## Cd5HgS6 in Cm
PBE results
formation energy: -0.55 eV/atom

## B2 NiTi in Pm-3m
r2SCAN results
formation energy: -0.33 eV/atom
lab value: formation enthalpy = -67.7 kJ/mol, or -0.351 eV/atom (B2, 298.15 K, calorimetry)

## HfTa in Cmmm
PET-OMAD-S (machine-learned potential) results
formation energy: 0.14 eV/atom

## RbWP2F in P4/mmm
PET-MAD-S 1.6 (machine-learned potential) results
formation energy: -0.67 eV/atom

## CdZn₂Ga₂O₆ in R3m
PBE results
remark: doubtful: it includes the strain energy of another functional's geometry
formation energy: -1.50 eV/atom

## Mn₅Cu₃ in I4/mmm
MACE-MPA-0 (machine-learned potential) results
remark: not the ground state
formation energy: 0.19 eV/atom

## TiWS₃Se in P3m1
LDA results
formation energy: -1.20 eV/atom

## RuCuAl in F-43m
PET-OMat-S (machine-learned potential) results
formation energy: 0.22 eV/atom

## hexagonal InFeO₃
PBEsol results
remark: doubtful: it includes the strain energy of another functional's geometry
formation energy: -1.37 eV/atom

## NbWFe₂Ga₄Ge₄ in I4̄2m
MACE-MPA-0 (machine-learned potential) results
remark: not the ground state
formation energy: -0.06 eV/atom

## NaCdSb in P4/nmm
PBEsol results
formation energy: -0.30 eV/atom

## La2MnAl8 in P4/mmm
PBEsol results
remark: doubtful: it includes the strain energy of another functional's geometry
formation energy: -0.25 eV/atom